{"formula": "monoclinic ZrO₂", "case": "Sc_{Zr}–V_{O} pair, O site (4 × Zr, 2.15–2.27 Å), q = -1", "xc": "r2SCAN", "remark": "such values missed their lab check", "initial-state O 1s core-level binding-energy shift relative to the perfect crystal (single atom 3.2 Å from the defect center, lower value of the 2 inequivalent sites at that distance) [eV]": -0.42, "initial-state O 1s core-level binding energy shift relative to the pristine crystal for an atom 3.2 Å from the defect center (higher value of 2 inequivalent site types at that distance) [eV]": -0.17, "mean initial-state O 1s binding energy shift of 2 atoms at 3.4 Å from the defect centre, relative to the pristine crystal [eV]": 0.01, "initial-state O 1s core-level shift ΔEB with respect to the perfect crystal for the atom at 4.2 Å from the defect centre [eV]": -0.17}
{"formula": "monoclinic Ga₂O₃", "case": "In_{Ga}–Gaᵢ pair, defect charge +3, Ga sites with CN = 4 (host Ga–O 1.84–1.87 Å) and CN = 6 (host Ga–O 1.94–2.07 Å)", "xc": "r2SCAN", "remark": "such values missed their lab check", "initial-state O 1s core-level shift ΔEB with respect to the perfect crystal for the atom at 1.2 Å from the defect centre [eV]": 1.76, "initial-state O 1s core-level shift ΔEB with respect to the perfect crystal for the atom at 2.1 Å from the defect centre [eV]": 2.07, "initial-state O 1s core-level shift ΔEB with respect to the perfect crystal for the atom at 2.3 Å from the defect centre [eV]": 0.83, "initial-state O 1s core-level binding-energy shift relative to the perfect crystal (single atom 2.4 Å from the defect center, lower value of the 2 inequivalent sites at that distance) [eV]": 0.95, "initial-state O 1s core-level binding energy shift relative to the pristine crystal for an atom 2.4 Å from the defect center (higher value of 2 inequivalent site types at that distance) [eV]": 1.28, "initial-state O 1s core-level binding-energy shift relative to the perfect crystal (single atom 3.0 Å from the defect center, lower value of the 2 inequivalent sites at that distance) [eV]": 1.50}
{"formula": "hafnon (HfSiO₄)", "case": "N_{O}–Ti_{Hf} pair, in the q = -1 charge state", "xc": "r2SCAN", "remark": "such values missed their lab check", "mean initial-state O 1s binding energy shift of 2 atoms at 3.3 Å from the defect centre, relative to the pristine crystal [eV]": -0.29, "initial-state Si 2p core-level shift ΔEB with respect to the perfect crystal for the atom at 3.4 Å from the defect centre [eV]": -0.51, "initial-state O 1s core-level shift ΔEB with respect to the perfect crystal for the atom at 3.4 Å from the defect centre [eV]": -0.36, "mean initial-state O 1s binding energy shift of 2 atoms at 3.5 Å from the defect centre, relative to the pristine crystal [eV]": -0.33}
{"formula": "monoclinic HfO2", "sg": "P21/c", "case": "Lu on Hf's site next to Zr on Hf's site, charge -1", "xc": "r2SCAN", "remark": "such values missed their lab check", "initial-state O 1s core-level binding energy shift relative to the pristine crystal for an atom 3.0 Å from the defect center (higher value of 2 inequivalent site types at that distance) [eV]": -0.21, "initial-state O 1s core-level shift ΔEB with respect to the perfect crystal for the atom at 3.3 Å from the defect centre [eV]": -0.41, "initial-state O 1s core-level binding-energy shift relative to the perfect crystal (single atom 3.8 Å from the defect center, lower value of the 2 inequivalent sites at that distance) [eV]": -0.38, "initial-state O 1s core-level binding energy shift relative to the pristine crystal for an atom 3.8 Å from the defect center (higher value of 2 inequivalent site types at that distance) [eV]": -0.17, "average initial-state O 1s core-level shift (CLS, binding-energy scale) from pristine bulk for 2 atoms in the shell 4.1 Å from the defect center, lower in value of the shell's 2 environments [eV]": -0.29, "initial-state O 1s core-level binding energy shift relative to the pristine crystal for an atom 4.1 Å from the defect center (higher value of 2 inequivalent site types at that distance) [eV]": -0.17}
{"formula": "alpha-Al₂O₃", "case": "C_{Al}–La_{Al} pair, in the q = +1 charge state", "xc": "r2SCAN", "remark": "such values missed their lab check", "initial-state O 1s core-level shift ΔEB with respect to the perfect crystal for the atom at 3.7 Å from the defect centre [eV]": 0.54, "initial-state O 1s core-level shift ΔEB with respect to the perfect crystal for the atom at 4.2 Å from the defect centre [eV]": 0.52}
{"formula": "rutile TiO₂", "case": "V_{O}–Hᵢ pair, in the q = +1 charge state", "xc": "r2SCAN", "remark": "such values missed their lab check; the H fills the vacancy", "initial-state O 1s core-level shift ΔEB with respect to the perfect crystal for the atom at 2.5 Å from the defect centre [eV]": 0.01, "mean initial-state O 1s binding energy shift of 8 atoms at 2.7 Å from the defect centre, relative to the pristine crystal [eV]": 0.01, "mean initial-state O 1s binding energy shift of 2 atoms at 2.9 Å from the defect centre, relative to the pristine crystal [eV]": -0.01, "mean initial-state O 1s binding energy shift of 2 atoms at 3.3 Å from the defect centre, relative to the pristine crystal [eV]": -0.09, "mean initial-state O 1s binding energy shift of 2 atoms at 3.9 Å from the defect centre, relative to the pristine crystal [eV]": 0.19, "initial-state O 1s core-level shift ΔEB with respect to the perfect crystal for the atom at 4.0 Å from the defect centre [eV]": 0.18}
{"formula": "ZrSiO₄", "sg": "I4₁/amd, tetragonal", "case": "N_{O}–P_{Si} pair, in the q = 0 charge state", "xc": "r2SCAN", "remark": "such values missed their lab check", "initial-state O 1s core-level shift ΔEB with respect to the perfect crystal for the atom at 1.9 Å from the defect centre [eV]": 0.53, "mean initial-state O 1s binding energy shift of 2 atoms at 2.1 Å from the defect centre, relative to the pristine crystal [eV]": 0.62, "mean initial-state O 1s binding energy shift of 2 atoms at 3.0 Å from the defect centre, relative to the pristine crystal [eV]": -0.07, "mean initial-state O 1s binding energy shift of 2 atoms at 3.1 Å from the defect centre, relative to the pristine crystal [eV]": -0.09, "initial-state O 1s core-level shift ΔEB with respect to the perfect crystal for the atom at 3.3 Å from the defect centre [eV]": -0.06, "initial-state O 1s core-level shift ΔEB with respect to the perfect crystal for the atom at 3.4 Å from the defect centre [eV]": 0.03}